First-principles data

[transition-state theory on PBEsol] single Ru adatom at a B step (with a triangular microfacet) of Ru(0001), with Ti in every third edge site (remark: the same calculation in r2SCAN+rVV10 missed its lab check on barriers; the adatom is metastable, as it's lower once it enters or rearranges the surface; functionals disagree on its spin; the added element's arrangement is assumed): terrace hopping rate per path at 25 °C = 0.17 s⁻¹, terrace hopping rate per path at 100 °C = 83 s⁻¹, terrace hopping rate per path at 250 °C = 93000 s⁻¹, terrace hopping rate per path at 400 °C = 4.6e+06 s⁻¹
[transition-state theory on PBEsol with r2SCAN+rVV10's prefactor] lone Ir adatom at an A-type step edge on the Ir(111) surface (remark: the same calculation in r2SCAN+rVV10 missed its lab check on barriers): terrace hopping rate per path at 25 °C = 280000 s⁻¹, terrace hopping rate per path at 100 °C = 7.1e+06 s⁻¹, terrace hopping rate per path at 250 °C = 2.8e+08 s⁻¹, terrace hopping rate per path at 400 °C = 2.1e+09 s⁻¹
[transition-state theory on PBEsol with r2SCAN+rVV10's prefactor] isolated Cu adatom at an Sb-alloyed A-type step edge on Cu(111) (Sb in alternate edge sites) (remark: the same calculation in r2SCAN+rVV10 missed its lab check on barriers; the adatom is metastable, as it's lower once it enters or rearranges the surface; the added element's arrangement is assumed): terrace hopping rate per path at 25 °C = 6.2e+10 s⁻¹
[transition-state theory on RPBE with r2SCAN+rVV10's prefactor] single Au adatom at a square-microfacet (A-type) step on the Al(111) surface (remark: the same calculation in r2SCAN+rVV10 missed its lab check on barriers; only a scale, as the barrier is under 3 kT): terrace hopping rate per path at 400 °C = 1.3e+11 s⁻¹
[transition-state theory on r2SCAN+rVV10 with PBEsol's prefactor] isolated Rh adatom at an Ge-alloyed A-type step edge on Rh(111) (Ge in alternate edge sites) (remark: this method missed its lab check on barriers; the adatom is metastable, as it's lower once it enters or rearranges the surface; the slab's magnetism may be an artefact; the added element's arrangement is assumed): terrace hopping rate per path at 25 °C = 3.4e+10 s⁻¹, terrace hopping rate per path at 100 °C = 7.5e+10 s⁻¹
[transition-state theory on RPBE with r2SCAN+rVV10's prefactor] one adsorbed Mo atom at a step along the close-packed direction of Mo(110) with an alternating Mo–Ge edge (remark: the same calculation in r2SCAN+rVV10 missed its lab check on barriers; the adatom is metastable, as it's lower once it enters or rearranges the surface; the added element's arrangement is assumed): terrace hopping rate per path at 25 °C = 480 s⁻¹, terrace hopping rate per path at 100 °C = 41000 s⁻¹, terrace hopping rate per path at 250 °C = 6.6e+06 s⁻¹, terrace hopping rate per path at 400 °C = 1.1e+08 s⁻¹
[transition-state theory on PBEsol with r2SCAN+rVV10's prefactor] single Ag adatom at a close-packed step of W(110) (remark: the same calculation in r2SCAN+rVV10 missed its lab check on barriers): terrace hopping rate per path at 25 °C = 3.3e+08 s⁻¹, terrace hopping rate per path at 100 °C = 1.6e+09 s⁻¹, terrace hopping rate per path at 250 °C = 1e+10 s⁻¹, terrace hopping rate per path at 400 °C = 2.7e+10 s⁻¹
[transition-state theory on PBEsol with r2SCAN+rVV10's prefactor] a single Au adatom at a B step (with a triangular microfacet) of Au(111) (remark: the same calculation in r2SCAN+rVV10 missed its lab check on barriers): terrace hopping rate per path at 25 °C = 1.3e+10 s⁻¹, terrace hopping rate per path at 100 °C = 3.3e+10 s⁻¹
[transition-state theory on PBEsol] single Ir adatom at a close-packed step of Ta(110) (remark: the same calculation in r2SCAN+rVV10 missed its lab check on barriers): terrace hopping rate per path at 25 °C = 0.093 s⁻¹, terrace hopping rate per path at 100 °C = 40 s⁻¹, terrace hopping rate per path at 250 °C = 41000 s⁻¹, terrace hopping rate per path at 400 °C = 1.9e+06 s⁻¹